[r2SCAN meta-GGA] BeCdO2 [#115]: relative total energy (Pmn21 phase taken as zero) = 93.14 meV/atom